Computed values

1. Ti3Sb in Pm-3n: DFT-r2SCAN Ti 3d orbital occupancy per atom 3.0, barycentre of the filled part of the Ti 3d band referenced to the Fermi energy -1.33 eV, Sb 5s orbital occupancy per atom 1.5, barycentre of the filled part of the Sb 5s band referenced to the Fermi energy -10.64 eV, Sb 5p orbital occupancy per atom 3.8, barycentre of the filled part of the Sb 5p band referenced to the Fermi energy -4.10 eV